## gas-phase dissociation SiEt(OMe)2 → SiEt(OMe) + OCH3
ωB97M-V//ωB97X-D3(BJ) results
remark: not checked against measurements
BDE at 0 K: 3.17 eV

## gas-phase dissociation SiF3(NEt2) → SiF2(NEt2) + F
B2GP-PLYP-D3(BJ)//ωB97X-D3(BJ) results
remark: not checked against measurements
BDE at 0 K: 6.93 eV

## gas-phase dissociation WEtCl5 → WCl5 + C2H5
r2SCAN-D4//ωB97X-D3(BJ) results
remark: not checked against measurements
BDE at 0 K: 0.93 eV

## gas-phase dissociation GaBr3(PMe3) → GaBr2(PMe3) + Br
B2GP-PLYP-D3(BJ)//ωB97X-D3(BJ) results
remark: not checked against measurements
BDE at 0 K: 3.91 eV

## the gas-phase dissociation Rh(NMe2)3 → Rh(NMe2)2 + NMe2
PBE0-D3(BJ)//ωB97X-D3(BJ) results
remark: not checked against measurements
BDE at 0 K: 2.39 eV

## gas-phase dissociation SiMe(NMe2)2 → Si(NMe2)2 + CH3
PBE0-D3(BJ)//ωB97X-D3(BJ) results
remark: not checked against measurements
BDE at 0 K: 1.86 eV

## cleavage of the CFClI–F bond in gas-phase CF2ClI
r2SCAN-D4//ωB97X-D3(BJ) results
remark: not checked against measurements
BDE at 0 K: 4.67 eV

## gas-phase dissociation Ru(allyl)I → Ru(allyl) + I
B2GP-PLYP-D3(BJ)//ωB97X-D3(BJ) results
remark: not checked against measurements
BDE at 0 K: 3.02 eV

## the gas-phase dissociation GaMe2(NH3) → GaMe(NH3) + CH3
PBE0-D3(BJ)//ωB97X-D3(BJ) results
remark: not checked against measurements
BDE at 0 K: 1.68 eV

## the gas-phase dissociation AsBr2 → AsBr + Br
r2SCAN-D4//ωB97X-D3(BJ) results
remark: not checked against measurements
BDE at 0 K: 2.71 eV

## the gas-phase dissociation Pd(O2CH)2 → Pd(O2CH) + O2CH
PBE0-D3(BJ)//ωB97X-D3(BJ) results
remark: not checked against measurements
BDE at 0 K: 3.23 eV

## cleavage of the RuH(CO)–H bond in gas-phase RuH2(CO)
PBE0-D3(BJ)//ωB97X-D3(BJ) results
remark: not checked against measurements
BDE at 0 K: 2.78 eV

## gas-phase dissociation TeCl(OMe) → TeCl + OCH3
ωB97M-V//ωB97X-D3(BJ) results
remark: not checked against measurements
BDE at 0 K: 2.13 eV

## gas-phase dissociation GaH(OiPr) → Ga(OiPr) + H
B2GP-PLYP-D3(BJ)//ωB97X-D3(BJ) results
remark: not checked against measurements
BDE at 0 K: 0.97 eV

## gas-phase dissociation SiH3(iPr-amd) → SiH2(iPr-amd) + H, iPr-amd: N,N'-diisopropylacetamidinato
r2SCAN-D4//ωB97X-D3(BJ) results
remark: not checked against measurements
BDE at 0 K: 3.56 eV

## cleavage of the Pd(OH)–O bond in gas-phase PdO(OH)
B2GP-PLYP-D3(BJ)//ωB97X-D3(BJ) results
remark: not checked against measurements
BDE at 0 K: 2.54 eV